Calculated properties

At the r2SCAN+rVV10 level, the reaction GeH4(g) → GeH3* + H* (dissociative adsorption) at the two atoms of one dimer (bare Si and bare Si) on otherwise H-covered 3C-SiC(001)-2×1 (1.52 nm² cell) shows a TS distance between the Ge and Si atoms that become bonded of 3.30 Å, a TS distance between the H and Si atoms that become bonded of 1.59 Å, a TS bond length of the Ge–H bond that is cleaved of 1.88 Å and a lower bound on the imaginary frequency of the transition state of 351 cm^-1.